DFT results

Within r²SCAN, a neutral Zn vacancy in Ni2Zn3Si (Fd-3m) (Zn-rich) is found to have an energy of formation of 1.2 eV.
Br_Se in copper molybdenum selenide (Cu2MoSe4) (P-42m) (at the allowed chemical potentials that minimize its formation energy) was studied in r2SCAN+rVV10 with HSE06 band edges (remark: further charges may be stable), where its energy of formation for net charge +1 with the electron chemical potential at the VBM equals 0.78 eV and its energy of formation for net charge -1 with the electron chemical potential at the VBM equals 2.92 eV.
A statistically disordered mixed crystal of ZrTe0.062O1.938 (P21/c) was studied in r²SCAN (remark: The cell didn't keep the structure that is given, since its atoms moved up to 0.9 Å from their sites, so its values are those of a distorted form), where its formation energy equals -3.5 eV/atom.
Hg_Se in cinnabar-type HgSe (at the allowed chemical potentials that minimize its formation energy) was studied in r2SCAN+rVV10 with HSE06 band edges, where its defect formation energy at mid-gap equals 0.75 eV.
Within HSE, AgSiTeO6 (010) (C2/c) (Si-terminated, with 2 O and 2 O beneath, from the bulk band edges) is found to have an ionisation energy of 7.2 eV.
Within r²SCAN, fergusonite GdNbO4 (11-1) (O-terminated, with Gd beneath) is found to have a Δz of surface O (positive away from the slab center) of 0.07 Å.
Ge on P's site in CoP3 (Im-3) was studied in HSE, where its charge-state transition level (0/-1) referenced to the VBM equals 0.00 eV and its charge-state transition level (0/-1) under the CBM equals 0.19 eV.
Within HSE, a (11-20)-oriented surface of bismuth nickel titanium oxide (Bi2NiTiO6) (R3) (terminated by half a layer of O, with O beneath, from the bulk band edges) is found to have an electron affinity χ of 2.6 eV.
La_Sr in SrCaMgSbAs (Cmc21) was studied in r2SCAN+rVV10 with HSE06 band edges, where its charge-state transition level (+1/0) referenced to the VBM equals 1.54 eV and its charge-state transition level (+1/0) under the CBM equals 0.02 eV.
The (001) surface of Sr(SCN)2 (C2/c) (ending in N over C, from the bulk band edges) was studied in HSE, where its electron affinity χ equals 2.5 eV.
Within HSE, the H_i-Cl_C complex in 4H-SiC (remark: Cl_C–H_i(+4) may not be converged) is found to have a complex binding energy (positive means attraction) for Cl_C^+3 + H_i^+1 → (Cl_C–H_i)^+4 of -0.91 eV.
Within r2SCAN with HSE06 band edges, Si_As in NH4ScAs2O7 (P21/c) (4e (0.13, 0.59, 0.83), μ_i from equilibrium with the host's decomposition phases) (remark: The perfect crystal gains by a distortion that a defect or a carrier set off in another calculation, so it is probably unstable at 0 K, and these numbers are for the undistorted form) is found to have a defect formation energy at mid-gap of 0.92 eV.
Va_Ga in gallium aluminum nitride (GaAl3N4) (Cm) was studied in HSE, where its charge-state transition level (0/-1) referenced to the VBM equals 1.90 eV, its charge-state transition level (0/-1) under the CBM equals 2.99 eV, its charge-state transition level (-1/-2) referenced to the VBM equals 2.47 eV, its charge-state transition level (-1/-2) under the CBM equals 2.42 eV, its charge-state transition level (-2/-3) referenced to the VBM equals 2.93 eV and its charge-state transition level (-2/-3) under the CBM equals 1.96 eV.
Within r2SCAN+rVV10, Ge4SeS3 (001) (P-1) (terminated by 2 Ge, with SeS beneath) is found to have a surface energy of 0.2 J m⁻².
Within r2SCAN+rVV10, manganese dissolved at low concentration in La3TiBi5 intermetallic (P63/mcm) (remark: it replaces Ti) is found to have a dissolution energy at saturation of 0.28 eV, a volume change of 3.4 Å³ per solute atom and an impurity magnetic moment of 4.2 μB.
Within r²SCAN, lanthanum dissolved at low concentration in molybdenum ruthenium boride (Mo2RuB2) (Pnnm) (remark: it replaces Mo) is found to have a dissolution energy at saturation of 4.37 eV and a volume change of 12.9 Å³ per solute atom.
Within r2SCAN with HSE06 band edges, Nd on Cd's site in Cu2CdGeSeS3 (Cm) (in the growth that favours it most) is found to have a defect formation energy at mid-gap of 1.51 eV.
Within r2SCAN with HSE06 band edges, N on S's site in Cu6Zn3Sn3Se4S8 (Cm) (site 2a at 0.03 0 0.08) is found to have a charge-state transition level (0/-1) referenced to the VBM of 0.05 eV and a charge-state transition level (0/-1) under the CBM of 0.88 eV.
Within HSE, Er_Zn in magnesium zinc oxide (Mg2ZnO3) (P-3m1) (remark: 4f levels left out) is found to have a charge-state transition level (+1/0) referenced to the VBM of 4.94 eV and a charge-state transition level (+1/0) under the CBM of 0.03 eV.
Within r2SCAN+rVV10, a neutral Si vacancy in Ba2SiSe4 (P21/m) (Si-rich) is found to have an energy of formation of 3.8 eV.
Within HSE, F_S in Si2SeS3 (Cm) (2a position with (x, y, z) = (0.12, 0, 0.91)) is found to have a charge-state transition level (+1/0) referenced to the VBM of 1.41 eV, a charge-state transition level (+1/0) under the CBM of 2.08 eV, a charge-state transition level (0/-1) referenced to the VBM of 2.39 eV and a charge-state transition level (0/-1) under the CBM of 1.10 eV.
F on Se's site in CuGa2AsSe2 (I-4m2) (in the growth that favours it most) was studied in r2SCAN with HSE06 band edges, where its energy of formation for net charge +1 with the electron chemical potential at the VBM equals 1.25 eV and its energy of formation for net charge -1 with the electron chemical potential at the VBM equals 2.77 eV.
Sc2GeO5 (001) (C2/c) (terminated by half a layer of O, with GeO, Sc, half a layer of O and O beneath, from the bulk band edges) was studied in HSE, where its ionisation energy equals 8.8 eV.
InGeTaS5 (102) (P-1) (GeS2-terminated, with S beneath, from the bulk band edges) was studied in r²SCAN, where its ionisation energy equals 6.0 eV.